{"compound": "Al7 N8 Sc1", "space_group": "Cm", "system": "Gd on the Sc site (GdSc), atomically ordered alloy", "method": "DD-RSH-CAM", "remark": "this charge state isn't settled", "Gd–N nearest-neighbour bond length for charge +2 [Å]": 2.14, "off-center displacement of Gd (charge state +2) [Å]": 0.15}